Computed values

Mo3N4 in R-3m
functional: r2SCAN
net spin moment: 0.00 μB per atom

Tb$_{2}$FeSi$_{2}$ in C2/m
functional: r2SCAN
remark: 4f moments left out
net spin moment: 0.00 μB per atom

Ga(OH)$_{2}$F(100) slab in P2$_{1}$2$_{1}$2$_{1}$, atoms: as cut, against: InP
functional: HSE06, as a correction to r²SCAN+rVV10
ionisation potential at the HSE06 level: 9.76 eV
HSE06 electron affinity: 3.78 eV

Ra7Ba25O32 in Pm-3m
functional: r2SCAN
bulk modulus: 74 GPa

CoCu$_{2}$Ga$_{7}$(111) slab in P4/mnc, spin-paired calculation
functional: r2SCAN
E$_{vac}$ − E$_{F}$: 4.35 eV

La3IrIn4 in I4/mcm
functional: r2SCAN
V/N: 28.0 A^3/atom

K2CeHgF8 in P4/n, (112) surface
functional: r2SCAN
E$_{vac}$ − E$_{VBM}$: 7.03 eV

La3GaN in Cmcm
functional: r2SCAN
remark: the magnetic order is undecided
maximum atomic magnetic moment μ$_{max}$: 0.10 Bohr magnetons
J$_{s}$: 0.08 T
Fermi-level spin polarization magnitude: 28 %

Mg$_{3}$In$_{4}$Se$_{9}$ in C2, arsenic replacing selenium
functional: r²SCAN+rVV10, against HSE06's band edges
defect donor level below the conduction band edge: 1.31 eV
acceptor transition level relative to the valence band maximum: 1.31 eV
ionization energy of the deepest defect level, measured from the nearer band edge: 0.88 eV
photon energy at the acceptor emission maximum: 0.86 eV
classical capture barrier: 0.40 eV

CoBe$_{3}$Zn$_{2}$ in R$\bar{3}$m
functional: r2SCAN
V/N: 10.0 A^3/atom

NaMo3Si6N12 in P-62m
functional: r²SCAN+rVV10
net spin moment: 0.00 μB per atom

CaLa$_{2}$SnO$_{6}$ in P2$_{1}$/c
functional: r²SCAN+rVV10
G: 65 GPa
Young's modulus: 171 GPa